Computed values

tetragonal Rb₂PoCl₄ (space group I4/mmm, No. 139) by r2SCAN with spin–orbit coupling → spin-orbit-induced spin splitting in the valence band 0.00 meV, valence-band spin-splitting coefficient α 0.00 eV Å, magnitude of the conduction-band spin splitting 0.00 meV, spin-splitting parameter α of the conduction band 0.00 eV Å
tetragonal Mg₂InSn (space group P4/mmm, No. 123) by r2SCAN → calculated energy gap 0.0 eV
rhombohedral BaSr₂Ag₂Sn₂ (space group R3̄m, No. 166) by r2SCAN → number of 5p electrons per barium atom in filled states 6.0, EF-referenced center of mass of the occupied Ba 5p partial DOS -14.14 eV, number of 4d electrons per silver atom in filled states 9.9, EF-referenced center of mass of the occupied Ag 4d partial DOS -4.77 eV, number of 5s electrons per tin atom in filled states 1.7, EF-referenced center of mass of the occupied Sn 5s partial DOS -7.13 eV
rhombohedral Na₄Pm₃PuS₈ (space group R3̄m, No. 166) by r2SCAN (remark: 4f levels left out) → energy above hull (E_hull) 0.0 meV atom⁻¹, density ρ 4.44 g/cc, total magnetic moment without the 4f contribution 5 μB per formula unit